Calculated properties

compound, symmetry, case, functional, cell parameter a [Å], cell length b [Å], unit-cell edge length c [Å], average distance from the impurity site to the 8 nearest atoms [Å], change in average atomic volume [%]
Ta₄W₃Mo, Pmmm, "Hf_Ta defect (next to 4 Mo and 4 W), sublattice concentration 1/16", r2SCAN, 3.234, 4.569, 9.121, 2.831, 0.525